DFT results

Calculations on the indium aluminum antimonide InAlSb2 in I-42d (ε_biax = +2% in the (001) plane) with PBEsol yield an energy difference ΔE with respect to the unstrained lattice of 5.205 meV/atom and a mean in-plane normal stress in the tension-positive convention of 1.287 GPa. Calculations on intermetallic BaZrIn6 in P4/mmm (uniaxially strained by +1% along [001]) with LDA yield a DOS within ~0.2 eV of EF of 0.479 states/eV per atom. With PBEsol, we obtain for Sn2GePb in Pmm2 (under +1.2% shear between [010] and [001]) a calculated Eg of 0.00 eV. Calculations on α-Bi2SeO5 in Aem2 (uniaxially strained by +1.5% along [001]) with optB88-vdW yield a hole effective mass (harmonic mean over directions) of 1.683 m0. Calculations on rocksalt GaN with PBEsol yield a calculated Eg of 0.69 eV. Experimentally, GaN (P63mc) has a band gap of 3.39 eV (bulk). With r2SCAN, we obtain for TiTaO4 in Cmmm a DOS within ~0.2 eV of EF of 0.472 states/eV per atom, a near-EF spin polarization of 75.88 % and a maximum site-projected spin moment of 0.573 μ_B. With optB86b-vdW, we obtain for PaIr3 in Pm-3m (remark: without LO-TO splitting) an ω_max(Γ) of 171 1/cm. With PBE, we obtain for In2SeS in Pmn21 (-1.6% biaxial strain in the (001) plane) an electron effective mass m* of 0.30 m0. Calculations on Re3N in P-6m2 (+2% biaxial strain in the (11-20) plane) with r2SCAN (remark: doubtful: the k-mesh, or the interpolation on it, may be too coarse) yield a DOS within ~0.2 eV of EF of 0.447 states/eV per atom and an average band velocity magnitude at EF of 5.957 10⁵ m/s. Calculations on γ-Ca2SiO4 in Pnma with HSE06@PBE yield a calculated direct band gap of 6.178 eV. With HSE06@PBE, we obtain for HfGeSi2O8 in I-4m2 (keeping the HfSnSi2O8 lattice) a calculated direct band gap of 2.635 eV. With PBEsol, we obtain for CdTe2 in Pa-3 a formation energy of -0.18 eV atom⁻¹. With LDA, we obtain for the tantalum niobium silicide Ta3Nb3Si2 in R32 (remark: doubtful: it includes the strain energy of another functional's geometry) a formation energy of -0.35 eV atom⁻¹. Calculations on intermetallic MnRu2Co in P3m1 with PBEsol yield a volume per atom of 11.9 Å³ per atom. With PBE, we obtain for MoReSe4 in Cm a calculated Eg of 0.00 eV. With vdW-DF-cx, we obtain for the magnesium cadmium zinc sulfide Mg3Cd3Zn2S8 in C2/m (at 6 GPa) a calculated direct band gap of 1.119 eV.